At the r2SCAN level, AlScSi (Pnma) shows a wavelength of the reflectance dip of 480 nm and a reflectance at the dip minimum of 51 %.